Computed values

Formula, Space group, Case, Method, Remark, Result
A-La2O3, -, "H interstitial neighboring Hf incorporated on the La sublattice (H_i–Hf_La), charge -1, spin 1/2, about Cs symmetry, nucleus: La with 7 O at 2.39 to 2.93 Å, with the most spin, mean of 2 alike", PBEsol on HSE06 geometries, "a lower, rearranged state exists; the cell is far too small for this state", local spin population from Voronoi analysis 0.112 electrons
zinc-blende SiGe, "F-43m, No. 216", "Mn interstitial (Mn_i), an ordered alloy, charge 0, spin 3/2, about C3v symmetry, nucleus: Ge with 4 Si at 2.38 to 2.40 Å, 4.9 Å from the atom with the most spin", DD-PBE0 on HSE06 geometries, the ground state is unsure, local spin population from Voronoi analysis 0.017 electrons
C, Fd-3m, "Be on C's site next to N on C's site, charge 0, spin 1/2, about Cs symmetry, nucleus: C with 4 C at 1.53 to 1.55 Å, 4.01 Å from the atom with the most spin, mean of 2 alike", r2SCAN on HSE06 geometries, -, local spin population from Voronoi analysis 0.023 electrons
4H-SiC, P63mc, "Cl on C's site next to interstitial F, 4H polytype, charge +1, spin 1/2, on the hexagonal site of C, about C1 symmetry, nucleus: Si with 3 C at 1.83 to 1.84 Å, 1 Cl at 2.55 Å and 1 Si at 2.63 Å, with the most spin", HSE06, -, local spin population from Voronoi analysis 0.310 electrons; local s-channel spin population (PAW-sphere projection) 0.014 electrons; p-projected spin magnetization within the atom's PAW sphere 0.135 electrons; d-projected spin magnetization within the atom's PAW sphere 0.010 electrons
beta-Si3N4, "P63/m, No. 176", "Se incorporated on the N sublattice (Se_N), charge -2, spin 1/2, on the N site with 3 Si at a mean 1.74 Å, about C1 symmetry, nucleus: Si with 4 N at 1.70 to 1.75 Å, 5.51 Å from the atom with the most spin", r2SCAN on HSE06 geometries, this charge is never the stable one, local spin population from Voronoi analysis 0.005 electrons
diamond-cubic Ge, Fd-3m, "In on Ge's site next to a vacancy of Ge, at the measured lattice, charge -2, spin 1/2, about C2h symmetry, nucleus: Ge with 4 Ge at 2.44 to 2.45 Å, 4.13 Å from the atom with the most spin, mean of 4 alike, the higher in isotropic coupling's size of 2 such", PBEsol on HSE06 geometries, probably depends on the cell's size; sensitive to the k-mesh, local spin population from Voronoi analysis 0.014 electrons
monoclinic HfO2, P21/c, "F on O's site next to Y on Hf's site, charge -1, spin 1/2, on the O site with 3 Hf at a mean 2.08 Å, about C1 symmetry, nucleus: Hf with 7 O at 2.04 to 2.24 Å, 3.53 Å from the atom with the most spin", PBEsol on HSE06 geometries, -, local spin population from Voronoi analysis 0.015 electrons
monoclinic ZrO2, P21/c, "Y on Zr's site next to Y on Zr's site, charge -1, spin 1/2, about C1 symmetry, nucleus: Y with 7 O at 2.18 to 2.32 Å, part of the defect, 2.27 Å from the atom with the most spin", HSE06, this charge is never the stable one, local spin population from Voronoi analysis -0.004 electrons; local s-channel spin population (PAW-sphere projection) -0.001 electrons; p-projected spin magnetization within the atom's PAW sphere -0.004 electrons; d-projected spin magnetization within the atom's PAW sphere -0.007 electrons
theta-Al2O3, C2/m, "Si on Al's site next to interstitial H, charge +1, spin 1/2, on the Al site with 4 O at a mean 1.77 Å, about C1 symmetry, nucleus: Si with 4 O at 1.66 to 1.70 Å, part of the defect, 1.92 Å from the atom with the most spin", DD-PBE0 on HSE06 geometries, this charge is never the stable one, local spin population from Voronoi analysis 0.051 electrons
hafnon (HfSiO4), -, "Si on the Hf site neighboring Al incorporated on the Si sublattice (Si_Hf–Al_Si), charge -2, spin 1/2, about C1 symmetry, nucleus: Si with 3 O at 1.67 to 1.77 Å, part of the defect and with the most spin", r2SCAN on HSE06 geometries, -, local spin population from Voronoi analysis 0.630 electrons
cubic Y2O3, Ia-3, "Zr on Y's site next to interstitial H, charge -1, spin 1/2, on the Y site with 6 O at a mean 2.28 Å, about C1 symmetry, nucleus: Y with 6 O at 2.25 to 2.36 Å, 3.78 Å from the atom with the most spin", DD-PBE0 on HSE06 geometries, -, local spin population from Voronoi analysis 0.062 electrons
wurtzite AlN, -, "C incorporated on the N sublattice neighboring C incorporated on the N sublattice (C_N–C_N), charge -1, spin 1/2, about Cs symmetry, nucleus: Al with 3 N at 1.90 to 1.91 Å and 1 C at 1.96 Å, 4.71 Å from the atom with the most spin", DD-PBE0 on HSE06 geometries, -, local spin population from Voronoi analysis 0.049 electrons